Compound & System & Theory & Remark & Result \\
\hline
polar orthorhombic (Pca21) Hf0.5Zr0.5O2 with Sn on 12.5% of the cation sites & stress-free, one quasi-random Hf14Zr14Sn4O64 cell, uniform polarization reversal with oxygen crossing the cation planes, through Pbcm & DFT-LDA & not checked against measurements & switching barrier 144.6 meV per formula unit; energy of the reversed state relative to the start, with the dopants left in place 0.7 meV per formula unit; spontaneous polarization (half the charge switched along c) 69.7 μC/cm² \\
AlN (wurtzite), Ca content 16.7% and Ti content 16.7% of cation sites & stress-free, single Al32Ca8Ti8N48 special quasirandom structure, lowest-barrier path found without constraints for polarization reversal in 48 formula units & DFT (PBEsol) & not checked against measurements & switching barrier 56.1 meV per formula unit \\
ZnO (wurtzite), Li content 4.17% and Ga content 4.17% of cation sites & stress-free, single Zn44Li2Ga2O48 special quasirandom structure, lowest-barrier path found without constraints for polarization reversal in 48 formula units & DFT (PBEsol) & not checked against measurements & switching barrier 55.4 meV per formula unit \\
Sc-substituted polar orthorhombic ZrO2 with Sc on 6.25% of cation sites and 1.56% of the O sites vacant to compensate it & (111)-oriented film at +3% epitaxial strain, biaxial, one Zr30Sc2O63 special quasirandom structure, uniform switching through the t-phase & r2SCAN meta-GGA & not checked against measurements; the polar phase is strongly distorted; probably an upper bound; the tetragonal structure is distorted & switching barrier 15.7 meV per formula unit \\
wz-AlN with a cation-site La concentration of 16.7% & (0001) thin film, in-plane biaxial strain -3%, one Al40La8N48 quasirandom supercell, homogeneous ferroelectric switching along the path through the planar h-BN-like configuration & r²SCAN+rVV10 & not checked against measurements & switching barrier 498.7 meV per formula unit; energy of the reversed state relative to the start, with the dopants left in place 10.4 meV per formula unit; spontaneous polarization (half the charge switched along c) 136.1 μC/cm² \\
Ni-substituted polar orthorhombic HfO2 with Ni on 6.25% of cation sites and 3.12% of the O sites vacant to compensate it & stress-free, single Hf30Ni2O62 special quasirandom structure, collective polarization reversal through the nonpolar tetragonal intermediate & DFT-LDA & not checked against measurements; the tetragonal structure is distorted & switching barrier 60.2 meV per formula unit; energy of the reversed state relative to the start, with the dopants left in place 8.4 meV per formula unit; spontaneous polarization (half the charge switched along c) 48.5 μC/cm² \\
Pca2₁ Hf0.5Zr0.5O2 with Lu on 3.12% and Ta on 3.12% of the cation sites & stress-free, single Hf15Zr15LuTaO64 special quasirandom structure, lowest-barrier path found without constraints for polarization reversal in 32 formula units & DFT-LDA & not checked against measurements & switching barrier 46.6 meV per formula unit \\
Co-substituted polar orthorhombic HfO2 with Co on 3.12% of cation sites and 1.56% of the O sites vacant to compensate it & stress-free, single Hf31CoO63 special quasirandom structure, lowest-barrier path found without constraints for polarization reversal in 32 formula units & HSE06 on r²SCAN+rVV10 geometries & not checked against measurements & switching barrier 67.3 meV per formula unit \\
AlN (wurtzite), Be content 4.17% and Hf content 4.17% of cation sites & stress-free, single Al44Be2Hf2N48 special quasirandom structure, lowest-barrier path found without constraints for polarization reversal in 48 formula units & DFT (PBEsol) & not checked against measurements & switching barrier 81.5 meV per formula unit \\
polar orthorhombic (Pca21) HfO2 with Al on 12.5% of the cation sites and compensating vacancies on 3.12% of the O sites, with the dopants filling adjacent cation planes in turn, normal to the polar phase's c axis & stress-free, Hf28Al4O62 cell, lowest unconstrained path found for polarization reversal in 32 formula units & DFT (PBEsol) & not checked against measurements & switching barrier 38.6 meV per formula unit \\
wz-AlN with a cation-site Sc concentration of 25% & film orientation (0001), -1% biaxial strain, single quasi-random Al36Sc12N48 supercell, lowest unconstrained path located for switching 48 formula units & r²SCAN+rVV10 & not checked against measurements & switching barrier 83.9 meV per formula unit \\
orthorhombic ZrO2 (Pca21, No. 29) with 6.25% of its cations replaced by Y, one (001) cation plane being filled before the adjacent one is started, and 1.56% of its O sites left vacant to balance the charge & Zr30Y2O63 cell at zero stress, coherent polarization reversal via the tetragonal structure & r²SCAN+rVV10 & not checked against measurements & switching barrier 20.6 meV per formula unit; energy of the reversed state relative to the start, with the dopants left in place 7.2 meV per formula unit \\
polar orthorhombic (Pca21) Hf0.5Zr0.5O2 with Ce on 6.25% of the cation sites & (001) film at +1% biaxial strain, one quasi-random Hf15Zr15Ce2O64 cell, lowest unconstrained path found for polarization reversal in 32 formula units & HSE06 on r²SCAN+rVV10 geometries & not checked against measurements & switching barrier 23.2 meV per formula unit \\
polar orthorhombic (Pca21) HfO2 with Mg on 3.12% of the cation sites and compensating vacancies on 1.56% of the O sites & (111) film at -2% biaxial strain, one quasi-random Hf31MgO63 cell, lowest unconstrained path found for polarization reversal in 32 formula units & r²SCAN+rVV10 & not checked against measurements & switching barrier 29.3 meV per formula unit \\
Ba-substituted polar orthorhombic ZrO2 with Ba on 3.12% of cation sites and 1.56% of the O sites vacant to compensate it & film orientation (001), biaxial strain +3%, one Zr31BaO63 SQS, switching path: uniform, via Pbcm, oxygen through the cation planes & HSE06 on r²SCAN+rVV10 geometries & not checked against measurements & switching barrier 188.4 meV per formula unit \\
wz-Al0.75Sc0.25N with a cation-site La concentration of 16.7% & (0001) thin film, in-plane biaxial strain 0%, one Al28Sc12La8N48 quasirandom supercell, homogeneous ferroelectric switching along the path through the planar h-BN-like configuration & HSE06 on r²SCAN+rVV10 geometries & not checked against measurements & switching barrier 306.7 meV per formula unit \\
wurtzite GaN with Lu on 16.7% of the cation sites & (0001) film at -2% biaxial strain, one quasi-random Ga40Lu8N48 cell, lowest unconstrained path found for polarization reversal in 48 formula units & DFT (PBEsol) & not checked against measurements & switching barrier 99.4 meV per formula unit \\
polar orthorhombic (Pca21) HfO2 with Ca on 3.12% of the cation sites and compensating vacancies on 1.56% of the O sites & (111) film at +2% biaxial strain, one quasi-random Hf31CaO63 cell, uniform polarization reversal through the tetragonal structure & r²SCAN+rVV10 & not checked against measurements; the tetragonal structure is no minimum here, so the path may pass by others & switching barrier 48.8 meV per formula unit; energy of the reversed state relative to the start, with the dopants left in place 10.7 meV per formula unit; spontaneous polarization (half the charge switched along c) 44.4 μC/cm²; spontaneous polarization (normal to the film) 25.3 μC/cm² \\
Ce-doped polar orthorhombic ZrO2 (Pca2₁) with Ce on 9.38% of cation sites & no applied stress, one quasirandom Zr29Ce3O64 supercell, single-domain homogeneous reversal, Pbcm-mediated, O crossing from one side of the cation planes to the other & r²SCAN+rVV10 & not checked against measurements & switching barrier 129.2 meV per formula unit; energy of the reversed state relative to the start, with the dopants left in place -0.2 meV per formula unit; spontaneous polarization (half the charge switched along c) 69.7 μC/cm² \\
Si-doped polar orthorhombic HfO2 (Pca2₁) with Si on 6.25% of cation sites & (111)-oriented film at +1% epitaxial strain, biaxial, one Hf30Si2O64 special quasirandom structure, uniform switching through the t-phase & HSE06 on r²SCAN+rVV10 geometries & not checked against measurements; the path passes a structure below both polar states; the tetragonal structure is distorted & switching barrier 12.6 meV per formula unit \\
polar orthorhombic (Pca21) Hf0.5Zr0.5O2 & film orientation (111), biaxial strain +3%, one Hf16Zr16O64 SQS, switching path: uniform, via Pbcm, oxygen through the cation planes & HSE06 on r²SCAN+rVV10 geometries & not checked against measurements & switching barrier 207.8 meV per formula unit \\
polar orthorhombic (Pca21) HfO2 with Ce on 18.8% of the cation sites & stress-free, one quasi-random Hf26Ce6O64 cell, uniform polarization reversal through the tetragonal structure & DFT-LDA & not checked against measurements & switching barrier 28.1 meV per formula unit; energy of the reversed state relative to the start, with the dopants left in place 1.6 meV per formula unit; spontaneous polarization (half the charge switched along c) 46.3 μC/cm² \\
Sr-substituted polar orthorhombic ZrO2 with Sr on 3.12% of cation sites and 1.56% of the O sites vacant to compensate it & film orientation (111), biaxial strain -3%, one Zr31SrO63 SQS, switching path: uniform, via Pbcm, oxygen through the cation planes & r2SCAN meta-GGA & not checked against measurements & switching barrier 113.5 meV per formula unit; energy of the reversed state relative to the start, with the dopants left in place -2.3 meV per formula unit; spontaneous polarization (half the charge switched along c) 63.4 μC/cm² \\
polar orthorhombic (Pca21) HfO2 & (111)-oriented film under +2% epitaxial (biaxial) strain, coherent polarization switching through the tetragonal phase & HSE06 on r²SCAN+rVV10 geometries & not checked against measurements; the tetragonal structure is no minimum here, so the path may pass by others & switching barrier 68.3 meV per formula unit \\
wurtzite GaN with B on 8.33% of the cation sites & (0001) film at +1% biaxial strain, one quasi-random Ga44B4N48 cell, uniform polarization reversal through the layered hexagonal structure & r²SCAN+rVV10 & not checked against measurements & switching barrier 449.5 meV per formula unit; energy of the reversed state relative to the start, with the dopants left in place -0.1 meV per formula unit \\
Ce-doped polar orthorhombic HfO2 (Pca2₁) with Ce on 6.25% of cation sites & ε = -3% (biaxial), (111) film, Hf30Ce2O64 SQS supercell, uniform P reversal, spacer and polar layers trading places & r2SCAN meta-GGA & not checked against measurements & switching barrier 24.8 meV per formula unit; energy of the reversed state relative to the start, with the dopants left in place 0.0 meV per formula unit; spontaneous polarization (half the charge switched along c) 53.5 μC/cm² \\
wz-AlN with a cation-site B concentration of 4.17% & (0001) thin film, in-plane biaxial strain +2%, one Al46B2N48 quasirandom supercell, homogeneous ferroelectric switching along the path through the planar h-BN-like configuration & DFT (PBEsol) & not checked against measurements & switching barrier 264.8 meV per formula unit; energy of the reversed state relative to the start, with the dopants left in place 0.0 meV per formula unit \\
GaN (wurtzite), Zn content 8.33% and Nb content 4.17% of cation sites & stress-free, single Ga42Zn4Nb2N48 special quasirandom structure, lowest-barrier path found without constraints for polarization reversal in 48 formula units & r²SCAN+rVV10 & not checked against measurements & switching barrier 114.1 meV per formula unit \\
polar orthorhombic (Pca21) ZrO2 with Cd on 3.12% of the cation sites and compensating vacancies on 1.56% of the O sites & stress-free, one quasi-random Zr31CdO63 cell, uniform polarization reversal with oxygen crossing the cation planes, through Pbcm & DFT (PBEsol) & not checked against measurements & switching barrier 134.0 meV per formula unit; energy of the reversed state relative to the start, with the dopants left in place 0.0 meV per formula unit; spontaneous polarization (half the charge switched along c) 64.6 μC/cm² \\
Y,Sc-codoped polar orthorhombic (Pca2_1) ZrO2 with Y on 3.12% and Sc on 3.12% of the cation sites and compensating vacancies on 1.56% of the O sites & stress-free, single Zr30YScO63 special quasirandom structure, collective polarization reversal through the nonpolar tetragonal intermediate & r²SCAN+rVV10 & not checked against measurements & switching barrier 31.2 meV per formula unit; energy of the reversed state relative to the start, with the dopants left in place 7.8 meV per formula unit; spontaneous polarization (half the charge switched along c) 49.2 μC/cm² \\
polar orthorhombic (Pca21) ZrO2 with Gd on 6.25% of the cation sites, Sc on 6.25% of the cation sites and compensating vacancies on 3.12% of the O sites & stress-free, one quasi-random Zr28Gd2Sc2O62 cell, uniform polarization reversal with the polar and spacer layers swapping roles & DFT (PBEsol) & not checked against measurements; a more distorted form of the stress-free polar phase is lower & switching barrier 19.8 meV per formula unit; energy of the reversed state relative to the start, with the dopants left in place 16.3 meV per formula unit; spontaneous polarization (half the charge switched along c) 41.8 μC/cm² \\
polar o-ZrO2 co-doped with cation-site La (3.12%) and anion-site F (1.56%) & unstressed, a single quasi-random Zr31LaO63F supercell, uniform P reversal in which polar and spacer layers trade places & DFT-LDA & not checked against measurements & switching barrier 43.0 meV per formula unit; energy of the reversed state relative to the start, with the dopants left in place 16.0 meV per formula unit; spontaneous polarization (half the charge switched along c) 54.1 μC/cm² \\